Computed values

Au6PdSc (C2/m, No. 12) by DFT-r2SCAN → field gradient Vzz (Sc) 0.80 ×10²¹ V/m², field gradient's asymmetry (Sc) 0.56, quadrupole coupling size (Sc) 4.26 MHz, highest NQR line (Sc) 0.884 MHz, field gradient Vzz (Pd) -1.67 ×10²¹ V/m², field gradient's asymmetry (Pd) 0.69
Ga4Ag5Sr2 (Fmmm, No. 69) by DFT-r2SCAN → volume 22 Å³ per atom
Y2Be2SiO7 (P-421m) by r2SCAN+SOC → r2SCAN gap with the coupling 5.91 eV
La6Mg23P (Fm-3m) by DFT-r2SCAN → nearest neighbours (La–P) 2.96 Å, nearest neighbours (Mg–Mg) 2.99 Å